single adatom of W on the Ir(111) substrate capped with one pseudomorphic Pt layer by transition-state theory on RPBE (remark: not checked against measurements; the added element's arrangement is assumed; the prefactor is assumed, and may be tenfold off) -> rate constant kex(25 °C) per path for exchange with a surface atom 1700 s⁻¹, rate constant kex(100 °C) per path for exchange with a surface atom 180000 s⁻¹, rate constant kex(250 °C) per path for exchange with a surface atom 3.8e+07 s⁻¹, rate constant kex(400 °C) per path for exchange with a surface atom 8.1e+08 s⁻¹
isolated Mo adatom on Ta(110) whose top layer contains Mg at a fraction of 1/4 by transition-state theory on PBEsol with r2SCAN+rVV10's prefactor (remark: not checked against measurements; the adatom is metastable, as it's lower once it enters or rearranges the surface; the added element's arrangement is assumed; the prefactor is assumed, and may be tenfold off) -> rate constant kex(25 °C) per path for exchange with a surface atom 0.070 s⁻¹, rate constant kex(100 °C) per path for exchange with a surface atom 47 s⁻¹, rate constant kex(250 °C) per path for exchange with a surface atom 80000 s⁻¹, rate constant kex(400 °C) per path for exchange with a surface atom 4.9e+06 s⁻¹